- Sc2Te2Se [Cc, monoclinic]: DFT-PBEsol computed band gap E_g 0.30 eV
- Hg3CdS2Se2 [Cmm2, orthorhombic], on the lattice of Hg3ZnS2Se2: DFT-HSE06 computed band gap E_g 0.56 eV
- Ba2Sb [Fm-3m, cubic], on the lattice of Ba2As: r²SCAN-L computed band gap E_g 0.00 eV
- ScAlN2 [R-3m, rhombohedral], at 4 GPa: DD-r²SCANH computed band gap E_g 1.96 eV
- Na3LiSr2Se4 [Cm, monoclinic]: DFT-PBEsol computed band gap E_g 2.47 eV
- Ba2Ca6ZnAg3 [I4mm, tetragonal]: MS-B86bl computed band gap E_g 0.00 eV
- Pt5Ni [Amm2, orthorhombic]: DFT-r2SCAN computed band gap E_g 0.00 eV
- CdHg2Zn3S6 [Pmm2], on the lattice of CdHg2Zn3Se6: PBE0-1/3 computed band gap E_g 2.70 eV
- Pd3Si2 [R-3m, rhombohedral], +2.4% biaxial strain in the (0001) plane, other dimensions held: MS2 computed band gap E_g 0.00 eV
- plattnerite (PbO2), +1.2% biaxial strain in the (100) plane: DFT-r2SCAN (remark: doubtful: so small a gap may close between the k-points) computed band gap E_g 0.03 eV [measured: unstrained PbO2 (β, P42/mnm): optical gap 1.7 eV]
- Rb2LuInI6 [Fm-3m, cubic]: DFT-HSE06 computed band gap E_g 3.14 eV
- LuRuIn5 [P4/mmm, tetragonal], on the lattice of LaRuIn5: HISS+SOC computed band gap E_g 0.00 eV
- Hf2Ir [I4/mcm, tetragonal]: DFT (LDA) computed band gap E_g 0.00 eV
- Mg3ZnO4 [Pmm2, orthorhombic], +1.5% biaxial strain in the (001) plane: mTASK computed band gap E_g 3.82 eV
- Mo3WO12 [P4]: B3PW91 computed band gap E_g 1.66 eV
- Ti6N2O [P-31m, trigonal]: DFT (LDA) computed band gap E_g 0.00 eV
- CdHg3S4 [P-43m, cubic]: WC computed band gap E_g 0.00 eV
- HfZrNbTe6 [P3m1, trigonal], +1.6% biaxial strain in the (0001) plane, other dimensions held: r²SCAN+rVV10 computed band gap E_g 0.00 eV
- Be3Hg2ZnSe6 [P3m1]: DFT (LDA) computed band gap E_g 0.00 eV
- LiScPtSn [F-43m, cubic], +2% biaxial strain in the (001) plane: HSEsol computed band gap E_g 0.99 eV
- La6Sb2BiAs3 [C2, monoclinic]: DFT-HSE06 computed band gap E_g 0.00 eV
- Pb3CdSe4 [R-3m, rhombohedral]: LC-ωPBE computed band gap E_g 5.48 eV
- ZrPtS3Te [P3m1], -1% biaxial strain in the (0001) plane: HSEsol+SOC computed band gap E_g 0.42 eV
- BaSrCa2Sb2O [I4mm], -3.6% biaxial strain in the (001) plane, other dimensions held: PBEsol0 computed band gap E_g 1.57 eV